DFT results

Formula, Symmetry, Functional, Mean plasma frequency [eV], experiment
InSbSe4, #10, "r²SCAN+rVV10, from the Fermi surface", 0.89, -
SrNi3Ge2, P63/mmc, "r²SCAN, from the Fermi surface", 4.86, -
Pd2Te3, #166, "r²SCAN+rVV10, from the Fermi surface", 4.46, -
Y2RuGe2, #12, "r²SCAN, from the Fermi surface", 1.98, -
MnFeAl2, #123, "r²SCAN, from the Fermi surface", 3.25, -
Pt3Si2, I4/mmm, "r²SCAN, from the Fermi surface", 6.39, -
Ti2Al4C5, #166, "r²SCAN, from the Fermi surface", 2.58, -
RuBe4, Cmcm, "r²SCAN, from the Fermi surface", 5.73, -
Ir3Au2, R-3m, "r²SCAN, from the Fermi surface", 6.35, -
tetragonal WSi2, I4/mmm, "r²SCAN, from the Fermi surface", 2.73, "plasma energy = 1.7 eV (in the basal plane, optical)"
HfRu, #227, "r²SCAN, from the Fermi surface", 5.99, -
NaCoAs, #129, "r²SCAN+rVV10, from the Fermi surface", 2.80, -
Nb3Te2, #139, "r²SCAN, from the Fermi surface", 4.23, -
BaSn2Bi, Cm, "r²SCAN, from the Fermi surface", 2.83, -
Nd2Ni2Cd, #127, "r²SCAN, from the Fermi surface", 3.44, -
Sc2Zn3, #63, "r²SCAN, from the Fermi surface", 3.80, -
Ni3GeH, #221, "r²SCAN+rVV10, from the Fermi surface", 4.70, -
MgAu2, #62, "r²SCAN+rVV10, from the Fermi surface", 6.93, -
TiTa3B4, #25, "r²SCAN, from the Fermi surface", 3.97, -
BaHg2Bi, #225, "r²SCAN, from the Fermi surface", 4.68, -
MoAlSi, #153, "r²SCAN, from the Fermi surface", 2.98, -
KBaBi2O6, #121, "r²SCAN, from the Fermi surface", 3.85, -
Cr3S4-type FeTi2S4, C2/m, "r²SCAN, from the Fermi surface", 2.12, -
AlTi4N3, P63/mmc, "r²SCAN, from the Fermi surface", 1.71, -